We ran AM05 on Ge9Sn (space group I-4) and found that its formation energy per atom is 0.0 eV per atom. When I5In4Tl (space group R-3m, No. 166) is calculated with WC, the compression modulus is 22 GPa. We ran r2SCAN+D3(BJ) on NbS2Se4W2 (space group P3m1, No. 156) and found that its formation energy per atom is -0.8 eV per atom. We ran LDA on BrNSn (space group R-3m, No. 166) (remark: doubtful: the cell is unstable against strain in DFT) and found that its second-order elastic constant C44 is 10.02 GPa and its ν_H is 0.409. When C7H5NO5 (space group P-1, No. 2) is calculated with HSE06+D3 (remark: doubtful), the m_e* is 3.06 m_0. We ran r²SCAN on Ca3GeNi7Si (space group R-3m, No. 166) (0% unlike-species pairs, R-3m ordering) and found that its calculated electronic band gap is 0.0 eV. When Al2PAs (space group Pmn21) (+1.2% uniaxial strain along [010]) is calculated with GW (G₀W₀@HSE06), the calculated electronic band gap is 2.4 eV. When AlGa7Se5Te3 (space group P3m1, No. 156) (pressure: 8 GPa) is calculated with HSE06+D3, the unit-cell parameter a is 3.723 angstrom, the cell parameter along the c axis is 30.25 angstrom, the crystallographic density D_x is 5.913 g/cm³, the mean distance to the closest neighbouring atom is 2.424 angstrom, the shortest bond length from Se to its first coordination sphere is 2.407 angstrom and the d_max from Se to its first coordination shell is 2.431 angstrom. When ZrVSb (space group I4/mmm) is calculated with HSE06, the formation energy per atom is -0.6 eV per atom. We ran LDA on Ga2Np (space group Fd-3m, No. 227) and found that its net magnetic moment μ is 1.3 μB per atom. We ran PET-OMat-S (machine-learned potential) on B7NP6 (space group I-4m2) (remark: without LO-TO splitting) and found that its maximum zone-center phonon frequency (no LO-TO splitting) is 867 cm^-1. We ran HSE06 on Al7P4Sb3 (space group R3, No. 146) ((11-20)-plane biaxial strain: -3%, cell clamped out of plane) and found that its calculated electronic band gap is 1.6 eV.